Calculated properties

compound, symmetry, case, functional, result
PbSc₂S₄, Pnma, (0 0 1) surface plane, r2SCAN, surface energy 0.53 J m-2
Mg₄MnSe₅, I-4, -, r2SCAN+rVV10, frequency of the lowest Γ-point optical mode 81 1/cm
Ta₂VSe₆, C2/m, -, r2SCAN+rVV10, formation energy from the elements -0.93 eV per atom
FeZrSbO₆, P2₁/c, -, r2SCAN, formation energy from the elements -2.30 eV per atom